Computed values

With DFT (r2SCAN), we obtain for Ni<sub>5</sub>Cr in P4/mmm, No. 123 a formation energy of 0.1 eV per atom.